DFT results

Formula & System & Functional & Remark & net Bader charge of the argon atom [e] & max. glass-atom displacement [angstrom] & Strain energy stored in the glass [eV] & Deformation energy E_def remaining after guest removal [eV] \\
\hline
MgAl2O4 glass & one Ar atom, at one cell's bottleneck, in a ring of 4 Al, 1 Mg and 5 O atoms, centred 1.12 Å from the nearest atom of the undisturbed glass, closest contact Ar to Al 2.24 Å, at the transition state & r²SCAN+rVV10 & a learned potential made the glass; bonds of the glass change; a lower path may be missing & -0.07 & 2.99 & 1.82 & 0.79 \\